formula & space group & case & experimental value & method & result \\
\hline
NaCdOF & P4/mmm & - & - & r²SCAN+rVV10 & incompressibility 101 GPa \\
VSb2O4 & P42/mbc & - & - & r²SCAN & calculated band-gap energy 0.00 eV \\
zinc indium niobium nitride (Zn2InNbN4) & Pmn21 & - & - & r²SCAN & V/N 13.2 Å^3/atom \\
CuAsF5 & P-1 & - & - & r²SCAN+rVV10 & ΔEf -2.07 eV/atom \\
tungsten rhodium phosphide (WRhP) & Pnma & non-spin-polarized & - & r²SCAN+rVV10 & ΔEf -0.44 eV/atom \\
tantalum cobalt silicide (TaCoSi2) & P1 & - & - & r²SCAN & V/N 12.8 Å^3/atom \\
ZrN & P63/mmc & no spin & ZrN (Fm-3m): formation enthalpy = -365.3 kJ/mol, or -1.8928 eV/atom (298.15 K) & r²SCAN & ΔEf -1.95 eV/atom \\
SrScCoRuAg & P1 & - & - & r²SCAN & ΔEf -0.28 eV/atom \\
In3As5O12 & I-43m & - & - & r²SCAN+rVV10 & incompressibility 90 GPa \\
Ca3TbAlTi3O12 & Pc & (11-3) surface plane & - & r²SCAN & surface energy σ 1.41 J/m² \\
Ti-Nb-Mn-Zn compound Ti3Nb2Mn6Zn & P-1 & - & - & r²SCAN & modulus of rigidity (G) 81 GPa; elastic modulus (E) 191 GPa \\
nickel(II) tellurite & Pnma & - & - & r²SCAN & V/N 11.6 Å^3/atom \\
Li2Mg3VMo6N12 & P-31m & double counting: fixed, bands: r2scan, kelvin: 600 & - & r²SCAN+DMFT at 600 K with a fixed double counting, paramagnetic & band gap of the paramagnetic state from DMFT 0.0 eV; largest long-lived local moment along one axis in paramagnetic DMFT 1.01 μB; largest DMFT instantaneous local moment m_inst along the spin quantisation axis 1.81 μB \\
rubidium hafnium tantalum telluride (Rb2HfTaTe6) & Fm-3m & - & - & r²SCAN+rVV10 & ΔEf -0.67 eV/atom \\
Ca4MgCdNiS7 & R3m & - & - & r²SCAN & V/N 20.5 Å^3/atom \\
Y3O3TeCl & P4/nmm & - & - & HSE06 & calculated smallest direct band-gap energy Eg,dir 2.98 eV; calculated energy gap including spin-orbit interaction 1.67 eV \\
RbKBa5MgFe4W2O19 & P63mc & - & - & r²SCAN & largest local moment 3.64 μB; magnetic polarization J 0.00 T; min(E_non-FM) − EFM -449 meV per magnetic atom \\
Sr2NbMoO6 & P4/mcc & - & - & r²SCAN & largest local moment 1.21 μB; magnetic polarization J 0.00 T; min(E_non-FM) − EFM -286 meV per magnetic atom \\
calcium iridium aluminum silicide (Ca4IrAlSi2) & I4/mcm & - & - & r²SCAN & ΔEf -0.47 eV/atom \\
lanthanum rhodium carbide (La2Rh3C2) & P21/c & - & - & r²SCAN & ΔEf -0.51 eV/atom \\
TaCo4Ge4 & P21 & - & - & r²SCAN & mass density 9.51 g/cm³; energy relative to competing phases 75 meV atom⁻¹; E_coh per atom 4.86 eV/atom; Fermi-level density of states 0.11 per eV per atom \\
Si3As4 & P-43m & - & - & r²SCAN & V/N 21.6 Å^3/atom \\
magnesium niobium nitride (Mg2NbN3) & Imm2 & - & - & r²SCAN & calculated band-gap energy 1.53 eV \\
zinc titanium molybdenum nitride (Zn2TiMoN4) & P63mc & - & - & r²SCAN & V/N 10.5 Å^3/atom \\